Simulation summary

Within HSE06 ΔSCF on r²SCAN+rVV10 geometries, a surface O atom (bonded to 3 Zr, and to Hf of the adsorbate; 1.3 Å below the adsorbate-free surface's top heavy atom) beside the adsorbed product of the step O-H* + O-HfCl3* → (O)2HfCl2* + HCl (earlier: HfCl4 binds at O-H and loses Cl as HCl) on hydroxylated monoclinic ZrO2(-111) surface (4.5 bridging OH/nm²) (adsorbed at an areal density of 0.75/nm²) (remark: its lab check passed, but had no case like this; the product may have lower forms) is found to have an O 1s core-level binding energy (CLBE, from the surface's pre-adsorption vacuum level, aligned to one measured peak) of 534.20 eV and a binding energy offset of the oxygen 1s photoemission peak from the substrate's own peak of -0.43 eV.
adsorbed CHOH on the iridium (211) surface already bearing 1.6 methylcyclopentadienyl groups per square nanometer (slab cell with a surface area of 1.82 nm²) was studied in RPBE//rev-vdW-DF2 (remark: the same calculation in rev-vdW-DF2 missed its lab check on clean surfaces; the clean surface's cell may differ in width), where its change in E_ads with respect to the pristine surface (positive = less strongly bound) equals 0.04 eV.
The band of the bend of OH bonded to two Zn (mixed with the bend of OH bonded to Ga and In; the lower in wavenumber of 2 such; one mode per cell) at the reacting site after the step O-H* + AlMe3 → O-AlMe2* + CH4 on amorphous InGaZnO4 with 6.9 OH per nm² (1.2 nm² cell) was studied in rev-vdW-DF2 (remark: such values missed their lab check in r2SCAN+rVV10; one small patch, and a learned potential made the glass; the product may have lower forms), where its harmonic wavenumber equals 808 cm^-1.
Within LAK on r²SCAN geometries, an O atom (bonded to 1 Ga and 2 Zn at 1.82 to 1.98 Å) in non-crystalline In–Ga–Zn oxide with [In]:[Ga]:[Zn] = 1:1:4 (defect-free, melt-quenched sample 6) (remark: such values missed their lab check; a learned potential made the glass) is found to have an electric quadrupole coupling constant C_Q of the O-17 nucleus of 4.41 MHz.
The etch step COF2(g) → COF (on 1 N) + F (on 1 Si) (COF2 breaking its C-F bond) on bare β-Si3N4(10-10) (1.32 nm² cell) was studied in RPBE//r²SCAN+rVV10 (remark: not checked against measurements; a higher saddle may lie on the way; a lower path may exist), where its E_act (adsorbed reactants → TS) equals 0.70 eV, its TS energy relative to isolated reactants equals 0.36 eV and its reverse activation energy equals 1.62 eV.
Within DFT-r2SCAN, chromium replacing nickel in trinickel silicide (Pm-3m, #221) is found to have a Cr Bader charge of 0.78 e, a μ(Cr) of 2.60 μ_B, a V_rel of 4.0 Å³, a shortest chromium-nickel distance of 2.46 Å and a shortest chromium-silicon distance of 2.53 Å.
Within DD-r²SCAN, a lanthanum–copper defect pair (La_Hf–Cu_i) in monoclinic hafnium oxide (P2_1/c, #14) (N↑ − N↓ equivalent to 0 μB at q = 0 and 1 μB at q = -1, higher-lying local minimum at q = 0) (remark: one charge is never the lowest (negative U); such values missed their lab check) is found to have a vertical electron photoionization energy of the defect in charge state -1 of 2.24 eV.
Within rev-vdW-DF2 on r²SCAN+rVV10 geometries, one Xe atom in TiSi2O6 with an amorphous structure (at one cell's bottleneck, in a ring of 2 Ti, 5 Si and 7 O atoms, centred 1.53 Å from the nearest atom of the undisturbed glass, closest contact Xe to Ti 2.74 Å) (remark: not checked against measurements; a learned potential made the glass; bonds of the glass change) is found to have a permeation activation energy EP (maximum along the most favorable pathway through the glass, measured from the free gas) of 2.57 eV and a diffusion barrier (highest point on the lowest-barrier path through the glass, relative to the lowest-energy site) of 2.85 eV.
the transition state for gas-phase ligand exchange between HfH3F and SiH4 to give HfH4 and SiH3F (singlet reaction channel) was studied in ωB97X-D3(BJ), where its Hf···F separation in the bond undergoing cleavage equals 2.12 Å, its MBO of the breaking Hf–F bond equals 0.43, its Si···H separation in the bond undergoing cleavage equals 1.73 Å, its MBO of the breaking Si–H bond equals 0.47, its r(Hf–H) for the bond being formed equals 1.94 Å and its Mayer bond order of the forming Hf-H bond equals 0.48.
a Si dangling bond (backed by one Ge, one O and one Si) with As in place of the Si near the interface of HfO2/SiO2 on Si0.5Ge0.5(001) strained to Si (0.6 Å into Si0.5Ge0.5 from interface 1 (top (001) face of Si0.5Ge0.5, in contact with SiO2)) was studied in DFT-HSE06 (remark: one site in one model), where its total spin moment in charge state 0 equals 0.00 μ_B, its length of the shortest bond formed by the As atom, with O, charge state 0 equals 1.830 Å and its IAO-based partial atomic charge on As at total charge 0 equals 0.39 e.
Within r²SCAN+rVV10 on rescaled r²SCAN geometries, S at a vacancy trap on the O sublattice of iridium oxide (P4_2/mnm, #136) (remark: not checked against measurements) is found to have a log10 of the vacancy concentration per host atom required to trap 50% of the S at 100 °C of -73.5, a log10 of the vacancy concentration per host atom required to trap 50% of the S at 400 °C of -40.8 and a log10 of the vacancy concentration per host atom required to trap 50% of the S at 800 °C of -25.6.
Within transition-state theory on HSE06-D3(BJ)//r²SCAN+rVV10, the reaction GeCl3* + H* → GeCl2* + HCl(g) (elimination from an adsorbed fragment; the group's Cl leaves with the other site's H) at neighbouring atoms of two dimers in one row (Ge-GeCl3 and Ge-H) on (2×1)-reconstructed Si(001) slab with the remaining surface sites capped by H atoms (A_cell = 2.36 nm²) (remark: not checked against measurements; the products lie above the transition state) is found to have a decimal log of the per-second rate constant for surmounting the reaction barrier at 400 °C of -2.3, a decimal log of the per-second rate constant for surmounting the reaction barrier at 600 °C of 1.5, a decimal log of the per-second rate constant for surmounting the reaction barrier at 800 °C of 3.9 and a decimal log of the per-second rate constant for surmounting the reaction barrier at 1000 °C of 5.6.